First-principles data

| Crystal | Space group | Method | Density of states within about 0.4 eV of the Fermi level [states/eV per atom] |
|---|---|---|---|
| monoclinic In5N2PAs2 | Cm | r2SCAN+SOC | 0.033 |